Computed values

Formula, Space group, Case, Theory, Remark, Result
LaTeO4F, C2/m, -, DFT-r2SCAN, -, cell volume per atom 18.6 A^3/atom
Pd-Ag-Cu-In compound Pd2AgCuIn, R3m, "(11-20) surface plane, 7.2 Å slab", DFT-PBEsol, -, surface energy σ 1.08 J/m2
calcium scandium selenide (CaScSe2), P4/nmm, "(100) surface plane, 6.0 Å slab", r2SCAN+rVV10, -, surface energy σ 1.04 J/m2
Rh7In, Fm-3m, "neutral Rh vacancy (next to 2 In and 10 Rh), 32-atom cell, In-rich", r2SCAN+rVV10, -, formation energy E_f 1.70 eV
Ag2GeS3 (010), Cc, 6.0 Å slab, r2SCAN+D3(BJ)-ATM, -, ionization energy 6.00 eV
CsKAgSb, P21/m, "neutral Sb vacancy, 32-atom cell", DFT-HSE06, -, calculated max. energy gap near EF 0.899 eV; largest local magnetic moment (spin contribution) 0.025 μ_B
strontium ruthenium germanide (SrRuGe3), P63/mmc, "neutral vacant Ge site, pure-element reservoirs, 30-atom supercell", PET-OMAD-S (machine-learned potential), -, formation energy E_f 1.38 eV
strontium gold copper germanide (SrAuCuGe2), I-4m2, "(100) surface plane, 6.5 Å slab", r2SCAN+SOC, -, surface energy σ 0.97 J/m2
MgHfO3, R-3, "(10-11) surface, 13.1 Å film", DFT (LDA), doubtful: it includes the strain energy of another functional's geometry, surface energy σ 1.72 J/m2
Ge2OF4, Cc, "neutral H interstitial, 28-atom cell", DFT-HSE06, doubtful: the result may have an error that comes from the set-up or the analysis, largest local magnetic moment (spin contribution) 0.174 μ_B
theta-manganese mononitride, -, "Cd substituting for Mn, site fraction 1/16", PBEsol+DMFT, -, largest long-lived d-shell local moment in the paramagnetic state 3.823 μ_B; largest equal-time local magnetic moment of any d shell 3.983 μ_B
In3As2Sb (110), Cmc21, 13.0 Å slab, HISS, -, calculated energy gap 1.45 eV
indium gallium aluminum nitride (In3Ga3Al2N8), Pm, "neutral In-on-Ga antisite defect (site 3 of 3), 32-atom simulation cell", DFT-HSE06, -, calculated max. energy gap near EF 2.218 eV; calculated occupied-unoccupied gap 2.218 eV
titanium silicide (Ti5Si), R32, "(10-10) surface plane, 5.7 Å slab", DFT (LDA), -, vacuum work function 3.36 eV
BeGeSb2 (110), I-42d, 10.3 Å slab, MS-B86bl, -, ionization energy 4.61 eV
aluminum telluride (Al2Te5), C2/m, "2D slab, thickness of 3 layers", vdW-DF3-opt1, -, calculated direct band gap 1.112 eV